Calculated properties

Fe on the N site in cubic TiN (titanium mononitride) (Fm3̄m) (rich limits set by the pure elements or spontaneous vacancies, ignoring other compounds) was studied in RPBE on r2SCAN geometries (remark: not checked against measurements), where its Fe impurity formation energy in the Ti-rich limit, referenced to bulk Fe equals 3.87 eV and its Fe impurity formation energy in the N-rich limit, referenced to bulk Fe equals 5.63 eV. Within DFT (r2SCAN), W on the Nb site in tetragonal Nb₄N₃ (I4/mmm) (the lowest of the inequivalent sites) (remark: not checked against measurements) is found to have an E_sol(W), μ_W = E_bulk(W), μ_Nb = E_bulk(Nb) of 1.50 eV. Pt on the Ti site in tetragonal Ti₂N (dititanium nitride) (P4₂/mnm) (rich limits set by the pure elements or spontaneous vacancies, ignoring other compounds) was studied in optB86b-vdW on r2SCAN geometries (remark: not checked against measurements), where its Pt impurity formation energy in the Ti-rich limit, referenced to bulk Pt equals 2.75 eV and its Pt impurity formation energy in the N-rich limit, referenced to bulk Pt equals 0.58 eV. One HF molecule in borophosphosilicate glass with three B and two P to 14 Si (modelled as Si28B6P4O75) (at one cell's lowest site, centred 2.52 Å from the nearest atom of the undisturbed glass, closest contact H to O 1.61 Å) was studied in r2SCAN on r2SCAN+rVV10 geometries (remark: not checked against measurements; the glass is a bond-switching model; for the intact gas, which may also react with the glass), where its incorporation energy relative to the isolated gas species (negative if bound) equals -0.59 eV. Within RPBE on rescaled r2SCAN geometries, an interstitial C atom in hexagonal TaN (tantalum mononitride) (P6̄m2) (most stable site, C taken from CH4 with release of H2) (remark: not checked against measurements) is found to have a solution energy without ZPE correction of 6.86 eV and a zero-point-corrected dissolution energy (zero-point term from r²SCAN) of 6.33 eV. W on the vanadium site in trigonal V₂N (divanadium nitride) (P3̄1m) was studied in RPBE on r2SCAN geometries (remark: not checked against measurements), where its E_sol(W), μ_W = E_bulk(W), μ_V = E_bulk(V) equals 1.26 eV. Within PBEsol on r2SCAN geometries, an added aluminum atom in amorphous silicon oxycarbide with 9% C and no H (charge +3, Fermi level at mid-gap, mean over cells' lowest sites) (remark: not checked against measurements; the glass is a bond-switching model) is found to have a heat of solution relative to bulk Al of 2.87 eV and a solution energy relative to a free aluminum atom of -0.93 eV. Within PBEsol on r2SCAN geometries, Ag on the Cu site in tetragonal CuAl₂ (copper dialuminide) (I4/mcm) (rich limits set by the pure elements or spontaneous vacancies, ignoring other compounds) (remark: not checked against measurements) is found to have an Ag impurity formation energy in the Cu-rich limit, referenced to bulk Ag of 0.73 eV and an Ag impurity formation energy in the Al-rich limit, referenced to bulk Ag of 0.21 eV. Within PBE0-D3(BJ) on r2SCAN+rVV10 geometries, one triplet O2 molecule in phosphosilicate glass with one P to eight Si (modelled as Si32P4O74) (at one cell's lowest site, centred 3.21 Å from the nearest atom of the undisturbed glass, closest contact O to O 3.22 Å) (remark: not checked against measurements; the glass is a bond-switching model; the search can miss sites where the gas takes an electron or reacts) is found to have an incorporation energy relative to the isolated gas species (negative if bound) of -0.27 eV. One O atom captured by the Hf monovacancy in cubic HfN (hafnium mononitride) (Fm3̄m) (O next to 3 Hf and 4 N, including the vacancy's formation, O taken from O2 gas, removed Hf referred to the pure element) was studied in PBEsol on rescaled r2SCAN geometries (remark: not checked against measurements; a site further from the vacancy may bind it more), where its solution energy without ZPE correction equals 1.68 eV and its zero-point-corrected dissolution energy (zero-point term from r²SCAN) equals 1.74 eV. Si on the C site in cubic TaC (tantalum monocarbide) (Fm3̄m) (rich limits set by the pure elements or spontaneous vacancies, ignoring other compounds) was studied in PBEsol on r2SCAN geometries (remark: not checked against measurements), where its Si impurity formation energy in the Ta-rich limit, referenced to bulk Si equals 3.38 eV and its Si impurity formation energy in the C-rich limit, referenced to bulk Si equals 3.81 eV. Within PBEsol on r2SCAN geometries, Cu on B's site in NbB2 (P6/mmm) (remark: not checked against measurements) is found to have an E_sol(Cu), μ_Cu = E_bulk(Cu), μ_B = E_bulk(B) of 1.40 eV. Interstitial Si in Ta (P42/mnm) was studied in DFT (r2SCAN) (remark: not checked against measurements), where its heat of solution of Si from bulk silicon equals 1.16 eV. One P atom captured by the Si monovacancy in orthorhombic TiSi₂ (titanium disilicide) (Fddd) (P next to 5 Ti and 9 Si, including the vacancy's formation, P taken from PH3 with release of H2, removed Si referred to the pure element) was studied in DFT (r2SCAN) (remark: not checked against measurements), where its solution energy without ZPE correction equals -0.48 eV and its heat of solution with zero-point correction equals -0.67 eV. Sn on the Ti site in tetragonal TiAl₃ (titanium trialuminide) (I4/mmm) was studied in RPBE on r2SCAN geometries (remark: not checked against measurements), where its E_sol(Sn), μ_Sn = E_bulk(Sn), μ_Ti = E_bulk(Ti) equals 3.03 eV. Within DFT (r2SCAN), interstitially incorporated Mo in amorphous SiO₂ (charge +1, Fermi level at mid-gap, mean over cells' lowest sites) (remark: not checked against measurements; a learned potential made the glass) is found to have a heat of solution relative to bulk Mo of 4.17 eV and a solution energy relative to a free molybdenum atom of -1.44 eV. One CO2 molecule in a-SiO₂ (at one cell's lowest site, centred 2.8 Å from the nearest atom of the undisturbed glass, closest contact C to O 2.84 Å) was studied in r2SCAN+rVV10 (remark: not checked against measurements; a learned potential made the glass), where its incorporation energy relative to the isolated gas species (negative if bound) equals -0.47 eV and its change in zero-point energy on dissolution equals 0.02 eV. Within RPBE on rescaled r2SCAN geometries, one nitrogen atom captured by a single vacancy in cubic V (vanadium) (Im3̄m) (N next to 5 V, including the vacancy's formation, N taken from NH3 with release of H2) (remark: not checked against measurements; run without spin, though r2SCAN would give the crystal moments; a site further from the vacancy may bind it more) is found to have a solution energy without ZPE correction of 0.79 eV and a zero-point-corrected dissolution energy (zero-point term from r²SCAN) of 0.39 eV. interstitially incorporated Sn in amorphous SiO₂ (charge +2, Fermi level at mid-gap, mean over cells' lowest sites) was studied in PBEsol on r2SCAN geometries (remark: not checked against measurements; a learned potential made the glass), where its heat of solution relative to bulk Sn equals 2.73 eV and its solution energy relative to a free tin atom equals -0.84 eV. Within r2SCAN on r2SCAN+rVV10 geometries, one NO molecule in FSG (SiOF) with 7 at.% F (modeled as Si₃₆F₈O₆₈) (at one cell's lowest site, centred 3.01 Å from the nearest atom of the undisturbed glass, closest contact N to F 2.92 Å) (remark: not checked against measurements; the glass is a bond-switching model; the search can miss sites where the gas takes an electron or reacts) is found to have an incorporation energy relative to the isolated gas species (negative if bound) of -0.05 eV. Within r2SCAN+rVV10, one Ar atom in amorphous HfO2 (at one cell's lowest site, centred 1.68 Å from the nearest atom of the undisturbed glass, closest contact Ar to O 2.62 Å) (remark: not checked against measurements; a learned potential made the glass; bonds of the glass change) is found to have an incorporation energy relative to the isolated gas species (negative if bound) of 1.58 eV and a change in zero-point energy on dissolution of 0.04 eV. One CH4 molecule in amorphous silicon oxycarbide with 9% C and no H (modelled as Si42C10O64) (at one cell's lowest site, centred 3.34 Å from the nearest atom of the undisturbed glass, closest contact H to O 2.77 Å) was studied in PBE0-D3(BJ) on r2SCAN+rVV10 geometries (remark: not checked against measurements; the glass is a bond-switching model), where its incorporation energy relative to the isolated gas species (negative if bound) equals -0.36 eV. Within PBEsol on rescaled r2SCAN geometries, H trapped at a vacancy of C in HfC (Fm-3m) (H next to 6 Hf, including the vacancy's formation, H taken from H2 gas, removed C referred to the pure element) (remark: not checked against measurements) is found to have a solution energy without ZPE correction of 0.27 eV and a zero-point-corrected dissolution energy (zero-point term from r²SCAN) of 0.27 eV. Pt on the N site in cubic ZrN (zirconium mononitride) (Fm3̄m) (rich limits set by the pure elements or spontaneous vacancies, ignoring other compounds) was studied in RPBE on r2SCAN geometries (remark: not checked against measurements), where its Pt impurity formation energy in the Zr-rich limit, referenced to bulk Pt equals 2.30 eV and its Pt impurity formation energy in the N-rich limit, referenced to bulk Pt equals 4.27 eV.